Simulation summary

Task: estimate the HSE06 result for Cu on Ga's site in zinc-blende GaP (F-43m) (charge 0, spin 1, about C3v symmetry, nucleus: P with 4 Ga at 2.36 to 2.37 Å, 5.98 Å from the atom with the most spin, mean of 3 alike) (remark: sensitive to the k-mesh).
Answer: spin density integrated over the atom's Voronoi cell 0.021 electrons, spin-up minus spin-down s occupation in the atom's PAW sphere 0.001 electrons and p-projected spin magnetization within the atom's PAW sphere 0.013 electrons

Q: What does G0W0@ωB97X-D3(BJ)//ωB97X-D3(BJ) give for gaseous NbCl5(SMe2) (name: pentachloro(dimethyl sulfide)niobium) (remark: not checked against measurements)?
A: The binding energy of the occupied level numbered 7 from the HOMO, degenerate sets counted once is 13.2 eV, the binding energy of the occupied level numbered 8 from the HOMO, degenerate sets counted once is 13.5 eV, the binding energy of the occupied level numbered 9 from the HOMO, degenerate sets counted once is 13.7 eV, the binding energy of the occupied level numbered 10 from the HOMO, degenerate sets counted once is 13.9 eV, the binding energy of the occupied level numbered 11 from the HOMO, degenerate sets counted once is 15.2 eV and the binding energy of the occupied level numbered 12 from the HOMO, degenerate sets counted once is 15.6 eV.

Task: estimate the HISS result for a regular Si–Si linkage near the (001) Si/SiO$_{2}$ interface (model #2) (1.9 Å into the Si from interface 1, total charge 0, reaction: Si-Si + HCl → Si-Cl + H-Si) (remark: one path at one site in one model; not checked against measurements).
Answer: energy of the initial state with respect to the neutral site plus free HCl 0.73 eV, transition-state energy relative to the isolated neutral site and gas-phase HCl 1.77 eV and energy change from the isolated neutral site and gaseous HCl to the final state 0.08 eV

Task: estimate the HSE06 on r2SCAN geometries result for a Zn atom (bonded to 4 O; 3.28 Å from the defect) at an O vacancy (charge +2; the missing O was bonded to 2 In, 1 Ga and 1 Zn; nearest metals Ga at 2.1 Å, In at 2.3 Å, Zn at 2.6 Å, In at 3.1 Å and Zn at 3.3 Å) in amorphous mixed oxide of indium, gallium and zinc in the atomic proportions 1:2:1 (remark: such values missed their lab check; a learned potential made the glass).
Answer: ⁶⁷Zn C_Q 15.5 MHz

Q: What does optB88-vdW//rev-vdW-DF2 give for the reaction HI* → H* + I* on Ru(0001) precovered with 1.3 cod per nm² (1.59 nm² cell, cod: 1,5-cyclooctadiene) (remark: not checked against measurements)?
A: The reaction energy E$_{rxn}$, non-interacting separate adsorbates is -2.34 eV.

Task: estimate the ωB97X-D3(BJ) result for the gas-phase protolysis Ti(N(CH3)2)2Cl2 + CH3OH → Ti(N(CH3)2)(CH3O)Cl2 + HN(CH3)2.
Answer: internuclear separation of the reacting Ti–N bond in the first reactant 1.84 angstrom, Ti–N Mayer bond order in the first reactant (reacting bond) 1.15, Hirshfeld stockholder charge of the first reactant's titanium atom 0.45 e, H–O interatomic distance for the bond undergoing reaction in the second reactant 0.96 angstrom and Mayer's bond order for the reacting hydrogen-oxygen bond in the second-listed reactant 0.98

Task: estimate the r2SCAN-D4/SMD//B3LYP-D4 result for aqueous germanium–germanium bond oxidation in the GeH$_{2}$(GeH$_{3}$)–GeH$_{3}$ cluster model of Ge with HO$_{2}$⁻ as the oxidant (one-step oxidation, 1 extra explicit water, 1 M etchant) (remark: this method missed its lab check; with so few waters the separated reactants lie too high, so the etchant seems too reactive).
Answer: G$_{rel}$ of the reactant complex (RC) at 25 °C, with the infinitely separated reactants set to zero 26.8 kJ/mol, Gibbs energy barrier ΔG‡ from separated reactants, Ge-Ge and O-O rupture with 2 Ge-O bonds formed, 25 °C 70.7 kJ/mol and Gibbs energy ΔG of the post-reactive complex relative to the reactants at infinite separation (25 °C) -319.9 kJ/mol

Q: What does HSE06 on r2SCAN geometries give for an O atom (bonded to 4 In; 3.34 Å from the defect) at an O vacancy holding one H (charge +1; as H on metal; the missing O was bonded to 3 In and 1 Ga; nearest metals Ga at 1.9 Å, In at 2.3 Å, In at 2.5 Å, In at 2.8 Å and In at 3.5 Å) in amorphous mixed oxide of indium, gallium and zinc in the atomic proportions 10:1:1 (remark: such values missed their lab check; a learned potential made the glass)?
A: The ¹⁷O quadrupole coupling C_Q (eQV_zz/h) is 3.75 MHz.

Q: What does HSE06 on r2SCAN geometries give for C on Si's site at the Si core of the Frank partial of vacancy type in SiC (P6$_{3}$mc) (polytype 4H, Burgers vector b = 1/4[0001], line sense ⟨11-20⟩, fault lying in (0001), best core structure located, defects 12.3 Å apart along the core) (remark: the same calculation in r2SCAN missed its lab check in Si)?
A: The binding energy to the dislocation in charge state 0 (positive = attractive) is 1.70 eV.

Task: estimate the r2SCAN+rVV10 result for Al_4 on TiN(111):F, with F in all sites of the next N layer (lowest-energy geometry found, no chemical reaction with the support) (remark: this method missed its lab check; rests on an intact structure that is metastable against reacting with the surface; an idealized termination).
Answer: energy per atom relative to the bulk metal 1.98 eV, cluster binding energy per atom with respect to atoms in vacuum (> 0 if bound) 1.75 eV and energy to split into supported clusters of 2 and 2 atoms 2.35 eV

Q: What does r2SCAN+rVV10 give for a free-standing (0001) film of 4 cation layers cut from hexagonal (P-3m1) La2O3 (indexed on a 3.9 × 3.9 × 6.1 Å cell, at -2% biaxial strain, bare) (remark: the same calculation in HSE06 missed its lab check; the k-mesh can miss a band edge)?
A: The ionization energy from the bulk VBM averaged over both surfaces is 5.96 eV.

Q: What does r2SCAN on HSE06 geometries give for Mn on Zr's site in monoclinic ZrO2 (P21/c) (charge -1, spin 2, about C1 symmetry, nucleus: O with 1 Mn at 1.89 Å and 2 Zr at 2.06 to 2.15 Å, 1.89 Å from the atom with the most spin)?
A: The oxygen-17 quadrupole coupling constant (QCC) is -3.10 MHz and the spin density integrated over the atom's Voronoi cell is 0.017 electrons.

Q: What does LDA give for wurtzite AlN with Mg on 16.7% of the cation sites and Zr on 16.7% of the cation sites ((0001) film at +1% biaxial strain, one quasi-random Al32Mg8Zr8N48 cell, uniform polarization reversal through the layered hexagonal structure) (remark: the same calculation in r2SCAN+rVV10 missed its lab check; real films switch at far lower fields)?
A: The theoretical intrinsic coercivity from the steepest slope of the polarization-reversal path, forward is 17.2 MV/cm and the E$_{c}$ (intrinsic, max. path slope, backward) is 16.6 MV/cm.

Task: estimate the HSE06 on r2SCAN+rVV10 geometries result for Hf_Zn substitutional defect at the 180° DW on (21$\bar{3}$0) in wz-ZnO (IDB* wall with one kink per 2.5 unit cells, moving by kink propagation, q = +2, wall area per defect 89 Å²) (remark: not checked against measurements; uncorrected for its images' field, which can attract the wall).
Answer: energy of attraction between the defect and the domain wall (negative if they repel) 0.300 eV and magnitude of the energy change of the defect from one domain to the other 0.001 eV

Q: What does rev-vdW-DF2 give for the reaction C2H2* → 2 CH* on Sc/Si-terminated ScSi(010) (axes c < a < b) (remark: not checked against measurements)?
A: The reaction energy E$_{rxn}$, non-interacting separate adsorbates is 0.28 eV.

Q: What does r2SCAN+rVV10//rev-vdW-DF2 give for Al(CH$_{3}$)$_{3}$(ads) on CH$_{3}$-precovered Rh(211) with a CH$_{3}$ areal density of 7.5 × 10^14 cm⁻² (cell cross-section 1.07 nm^2) (remark: the slab's lower magnetic state isn't used; a rough estimate, and no saddle)?
A: The penetration energy of the molecule through the preadsorbed layer vs. gas phase is 0.24 eV.

Task: estimate the r2SCAN result for an In atom (bonded to 5 O and 1 H; to 5 O without the defect; 2.06 Å from the defect) at interstitial H (charge -1; as H on metal; nearest metals In at 2.0 Å, In at 2.1 Å, In at 2.8 Å, In at 3.0 Å and Zn at 3.0 Å) in amorphous In-Zn-O with In:Zn = 2:1 (remark: such values missed their lab check, which had only other elements; a learned potential made the glass; usually not the lowest form at this charge; includes a lasting rearrangement of the glass).
Answer: indium-115 quadrupolar coupling C_Q 146 MHz and quadrupolar asymmetry parameter η$_{Q}$ 0.74

Q: What does LAK on r2SCAN geometries give for an In atom (bonded to 5 O and 1 H; to 6 O without the defect; 2.02 Å from the defect) at an O vacancy holding one H (charge -1; as H on metal; the missing O was bonded to 1 In, 1 Ga and 1 Zn; nearest metals Ga at 1.7 Å, In at 2.0 Å, Zn at 2.2 Å, Ga at 3.2 Å and Ga at 3.7 Å) in amorphous mixed oxide of indium, gallium and zinc in the atomic proportions 1:4:1 (remark: such values missed their lab check, which had only other elements; a learned potential made the glass; metals trap two of the electrons, and in HSE06 such forms are almost never as stable as charge +1)?
A: The indium-115 quadrupolar coupling C_Q is -183 MHz.

Task: estimate the HSE06 result for a calcium–fluorine defect pair (Ca$_\text{Ga}$–F$_\text{O}$) in β-Ga$_{2}$O$_{3}$ (C2/m) (charge +1, spin 1/2, on the O site with 3 Ga at a mean 1.91 Å and the Ga site with 6 O at a mean 2.00 Å, about C1 symmetry, nucleus: O with 2 Ga at 1.90 to 2.07 Å and 1 Ca at 2.31 Å, with the most spin).
Answer: ¹⁷O isotropic hyperfine coupling constant -55.8 MHz, ¹⁷O anisotropic HFCC A$_{aniso}$ (A∥ = A$_{iso}$ + 2A_aniso) -126 MHz, oxygen-17 quadrupole coupling constant (QCC) -14.1 MHz, electric field gradient asymmetry parameter 0.55, spin density integrated over the atom's Voronoi cell 0.848 electrons and spin-up minus spin-down s occupation in the atom's PAW sphere 0.013 electrons

Task: estimate the LDA result for wurtzite Al0.67Sc0.33N with Si on 8.33% of the cation sites and C on 8.33% of the anion sites (stress-free, one quasi-random Al28Sc16Si4C4N44 cell, uniform polarization reversal through the layered hexagonal structure) (remark: not checked against measurements).
Answer: polarisation switching barrier 104.5 meV per formula unit, energy of the switched state relative to the initial state, with the dopant sites unchanged 44.3 meV per formula unit and half of the polarisation reversal 2P_s along the c-axis 107.9 μC/cm²

Q: What does PBEsol ΔSCF on r2SCAN+rVV10 geometries give for an F atom (bonded to Si, and to Ti of the surface; one of 2 alike) of intact adsorbed SiF4 on hydroxylated (001) surface of anatase TiO$_{2}$ with 4.7 terminal OH groups per nm² (surface concentration Γ = 0.78 nm⁻²) (remark: its lab check passed, but had no case like this; the real surface's full reconstruction is left out)?
A: The F 1s BE (vs. E$_{vac}$ of the adsorbate-free surface, one-point calibration to experiment) is 691.55 eV.

Q: What does LDA give for polar orthorhombic HfO$_{2}$ (space group Pca2_1) with 6.25% of the cations replaced by La and 3.12% of the anions replaced by H (σ = 0, single SQS configuration, Hf$_{30}$La$_{2}$O$_{62}$H$_{2}$)?
A: The mean static dielectric constant at fixed strain is 21.4, the static dielectric tensor component ε$_{11}$ at fixed strain, with 1 along the long axis a is 19.2, the ε$_{22}$^S (static) is 23.2 and the static dielectric constant along the polar c axis at fixed strain is 21.9.

Q: What does rev-vdW-DF2 give for Hf(HCl)(NH)* formation from Hf(NH$_{2}$)Cl* on Hf/N-terminated HfN(100) (remark: this method missed its lab check)?
A: The reaction barrier measured from the adsorbed reactant is 3.58 eV.

Q: What does ωB97M-V//ωB97X-D3(BJ) give for gaseous RuCl2I2 (remark: a ground state's spin is unsure)?
A: The spin-splitting energy E(S = 1) − E(S = 0) is 10.5 kJ/mol and the energy of the quintet relative to the singlet is 30.4 kJ/mol.